Simulation summary

compound  symmetry  theory  density of states within about 0.2 eV of the Fermi energy [states/eV per atom]
Co4TaZrSi4  C2/m  r²SCAN  0.427